Computed values

r²SCAN+rVV10 predicts that RbTaW2Se6 [No. 189] has a formation energy from the elements of -0.87 eV per atom.
HSE06 predicts that Ti3O5(OH)2 (trititanic acid) [No. 8] has a formation energy from the elements of -2.63 eV per atom.
PBEsol gives Ti5GeSb3 [No. 193] a formation energy from the elements of -0.66 eV per atom.
r²SCAN+rVV10 gives PtGeSbS4Cl3 [No. 2] a formation energy from the elements of -0.68 eV per atom.
HSE06 gives LiTa(BO3)2 [No. 148] a formation energy from the elements of -2.61 eV per atom.
r²SCAN+rVV10 predicts that CuHgAlTe3 [C222] has a formation energy from the elements of -0.31 eV per atom.
LDA gives Sc8WN10 [No. 12] a formation energy from the elements of -1.99 eV per atom.
r²SCAN predicts that MgHfZr2N4 [P4/mmm] has a formation energy from the elements of -1.82 eV per atom.
r²SCAN+U predicts that MoO(AsO4) [No. 62] has a formation energy from the elements of -1.67 eV per atom.
r²SCAN+rVV10 predicts that NdRhO3 [No. 62] has a formation energy from the elements of -2.39 eV per atom.
r²SCAN+rVV10 predicts that Ba2La3Pt3 [P63/mcm] has a formation energy from the elements of -0.78 eV per atom.
r²SCAN predicts that Ba3SnIr2O9 [No. 194] has a formation energy from the elements of -2.01 eV per atom.
r²SCANh predicts that In16OsMo7O48 [No. 65] has a formation energy from the elements of -1.82 eV per atom.
r²SCAN gives Zr5Co4 [No. 217] a formation energy from the elements of -0.22 eV per atom.
r²SCAN predicts that NaBa8Sr6Gd(O2)16 [No. 1] has a formation energy from the elements of -2.04 eV per atom.
r²SCAN predicts that Ca4Rh3Cu3Ga2 [No. 166] has a formation energy from the elements of -0.43 eV per atom.
r²SCAN gives Na2Cu2MgZnTe4 [P21/m] a formation energy from the elements of -0.62 eV per atom.
r²SCAN+U predicts that tetragonal spinel copper(II) chromite has a formation energy from the elements of -1.92 eV per atom. Experiment gives CuCr2O4 (I41/amd) a formation enthalpy of -1293 kJ/mol (298 K).
HSE06+D3 gives LuBiO4 [No. 57] a formation energy from the elements of -2.08 eV per atom.
r²SCAN0 predicts that Ca7GeTe8F48 [No. 160] has a formation energy from the elements of -2.84 eV per atom.
HSE06 gives KSiH3S [No. 14] a formation energy from the elements of -0.51 eV per atom.
r²SCAN gives RbK3Sc36Zr16O8 [P-6m2] a formation energy from the elements of -0.71 eV per atom.
r²SCAN+rVV10 predicts that Cs2Sb3As3Te [P21/c] has a formation energy from the elements of -0.34 eV per atom.
HSE06 predicts that Ca3Al3Ge2TaO14 [No. 150] has a formation energy from the elements of -2.82 eV per atom.